Within MACE-MPA-0 (machine-learned potential), neutral Zn$_{\mathrm{Li}}$ in LiZn$_3$ (No. 194) (Zn-rich environment, 24 atoms per supercell) is found to have a formation enthalpy of -0.07 eV.
Within SevenNet-0 (machine-learned potential), neutral V$_{\mathrm{O}}$ in β-CdH$_2$O$_2$ (30-site supercell, all Δμ = 0 relative to the elemental phases) (remark: doubtful: it includes the strain energy of another functional's geometry) is found to have a formation enthalpy of 3.59 eV.
Neutral Si$_{\mathrm{Ti}}$ (site 2 of 3) in TaTi$_3$Si$_4$ (No. 47) (32-site supercell, all Δμ = 0 relative to the elemental phases) was studied in PET-MAD-S 1.6 (machine-learned potential), where its formation enthalpy equals 1.91 eV.
Within GGA-PBEsol, neutral V$_{\mathrm{Ge}}$ (site 4 of 7) in ordered Sn$_{0.125}$Ge$_{0.875}$ (No. 156) (Sn-rich environment, 32 atoms per supercell) is found to have a formation enthalpy of 2.16 eV.
Within PW91, a neutral Sc-on-Ga antisite in Sc2GaAlO6 (R3) (40-atom cell, from the pure elements) (remark: doubtful: it includes the strain energy of another functional's geometry) is found to have a formation enthalpy of -4.29 eV.
Within GGA-PBE, neutral Cu$_{\mathrm{i}}$ in MoSi$_2$C$_3$ (No. 156) (24-site supercell, all Δμ = 0 relative to the elemental phases) is found to have a formation enthalpy of 2.89 eV.
A neutral N vacancy (site 6 of 8) in In3Ga2Al3N8 (P3m1) (48-atom cell, from the pure elements) was studied in GGA-PBEsol, where its formation enthalpy equals 3.00 eV.
Within GGA-PBEsol, neutral V$_{\mathrm{Ag}}$ in ReAg$_2$Cl$_6$ (No. 148) (36-site supercell, all Δμ = 0 relative to the elemental phases) (remark: doubtful: it includes the strain energy of another functional's geometry) is found to have a formation enthalpy of 0.17 eV.
Neutral Hf$_{\mathrm{Zr}}$ (site 2 of 2) in ordered Hf$_{0.25}$Zr$_{0.75}$O$_2$ (No. 121) (24-site supercell, all Δμ = 0 relative to the elemental phases) was studied in MACE-MPA-0 (machine-learned potential), where its formation enthalpy equals -0.60 eV.
Neutral Cu$_{\mathrm{i}}$ in ordered AlP$_{0.75}$As$_{0.25}$ (No. 38) (32-site supercell, all Δμ = 0 relative to the elemental phases) was studied in GGA-PBEsol, where its formation enthalpy equals 1.59 eV.
Within SCAN, neutral Cu$_{\mathrm{i}}$ in bismuth(III) arsenate (BiAsO$_4$) (No. 88) (24-site supercell, all Δμ = 0 relative to the elemental phases) (remark: doubtful: it includes the strain energy of another functional's geometry) is found to have a formation enthalpy of 3.71 eV.
Within PET-OMat-S (machine-learned potential), neutral V$_{\mathrm{Sc}}$ in ordered Sc$_{0.25}$In$_{0.75}$N (No. 221) (32-site supercell, all Δμ = 0 relative to the elemental phases) is found to have a formation enthalpy of 8.00 eV.